{"compound": "a free-standing (011) film of 8 cation layers cut from monoclinic (P21/c) ZrO2", "system": "with 1 × (O replaced by NH) on each face per 38 Å² cell", "method": "r²SCAN+rVV10", "remark": "not checked against measurements; sensitive to the arrangement of H; the k-mesh can miss a band edge", "ionisation energy (mean of both faces) [eV]": 6.04, "electron affinity (mean of both faces) [eV]": 2.12, "theoretical band gap (counting any surface states) [eV]": 3.93}
{"compound": "2-cation-layer unsupported (010) slab of polar Pmn2_1 HfO₂", "system": "indexed on a 3.4 × 5.1 × 3.8 Å cell, bare", "method": "one-shot HSE06 on r²SCAN+rVV10 orbitals and geometries", "remark": "not checked against measurements; the k-mesh can miss a band edge", "ionisation energy (mean of both faces) [eV]": 9.03, "electron affinity (mean of both faces) [eV]": 2.61, "theoretical band gap (counting any surface states) [eV]": 6.42}
{"compound": "slab model of the orthorhombic Pca21 Hf₀.₅Zr₀.₅O₂ (011) surface (free-standing, 10 cation layers)", "system": "polar axis c, Hf and Zr in alternate planes, bare", "method": "one-shot HSE06 on r²SCAN+rVV10 orbitals and geometries", "remark": "this method missed its lab check; it may have no barrier to the lower form; only metastable; the k-mesh can miss a band edge", "ionisation energy (from the bulk band edge, polarization's positive face) [eV]": 6.03, "ionisation energy (from the bulk band edge, polarization's negative face) [eV]": 8.49}